Calculated properties

| Crystal | Symmetry | System | Theory | Calculated band gap with SOC [eV] | observed |
|---|---|---|---|---|---|
| Mg30 Ni1 O32 Y1 | P4/mmm, tetragonal | - | r2SCAN+U | 1.06 | - |
| chalcopyrite CuAlTe<sub>2</sub> | - | temperature: 300, carriers: electrons, doping: 19 | r2SCAN's bands with HSE06's correction to the gap (with spin-orbit coupling) | 2.06 | band gap = 2.06 eV (chalcopyrite, 300 K) |